DFT results

When tetragonal B2NP (P-4m2) is calculated with PW91, the mean electron mass is 0.31 electron masses.